Calculated properties

LDA predicts that S substituting for Te in Y10In3Te3 (space group P-62m) (1 in 6) (remark: doubtful: it includes the strain energy of another functional's geometry) has a substitutional energy of -0.5 eV.
r2SCAN predicts that a magnesium substitutional on silver (10-fold site) in Ag3 Ba5 (space group #69) (substituted fraction x = 1/12) has a substitutional energy of 0.2 eV.
LDA predicts that As substituting for Sb in Ag3SbSe3 (space group R-3) (1 in 4) (remark: doubtful: it includes the strain energy of another functional's geometry) has a substitutional energy of 0.7 eV.
r²SCAN+D3(BJ) predicts that a zirconium substitutional on strontium in tetragonal strontium titanate (space group #140) (substituted fraction x = 1/8) (remark: doubtful) has a substitutional energy of 2.5 eV.
PBEsol gives a hafnium substitutional on niobium in Mo3 Nb1 (space group #123) (substituted fraction x = 1/8) a substitutional energy of 0.2 eV.
HSE06 gives a niobium substitutional on titanium in N6 Sc3 Ta1 Ti2 (space group #12) (substituted fraction x = 1/6) (remark: doubtful: it includes the strain energy of another functional's geometry) a substitutional energy of 1.4 eV.
HSE06 gives a molybdenum substitutional on titanium (next to 6 Al, 2 Cu and 4 Ti) in Al5 Cu1 Ti6 (space group #65) (substituted fraction x = 1/18) (remark: doubtful: it includes the strain energy of another functional's geometry) a substitutional energy of 0.1 eV.
MACE-MPA-0 (machine-learned potential) predicts that an indium substitutional on zinc in ordered Cd0.5Zn0.5S (space group #119) (substituted fraction x = 1/8) has a substitutional energy of 0.7 eV.
r2SCAN gives a carbon substitutional on silicon in wurtz-stannite MgCu2SiSe4 (substituted fraction x = 1/4) a substitutional energy of 4.1 eV.
r2SCAN gives a tellurium substitutional on selenium (site 1 of 2) in Cu3 P1 S2 Se2 (space group #31) (substituted fraction x = 1/8) a substitutional energy of 0.7 eV.
LDA predicts that an antimony substitutional on tin (site 1 of 4) in ordered Sn0.5Ge0.5 (space group #160) (substituted fraction x = 1/16) (remark: doubtful: it includes the strain energy of another functional's geometry) has a substitutional energy of 0.6 eV.
HSE06 predicts that Na substituting for Y (site 1 of 2) in cubic Y2O3 (space group Ia-3) (1 in 16) (remark: doubtful: it includes the strain energy of another functional's geometry) has a substitutional energy of 11.0 eV.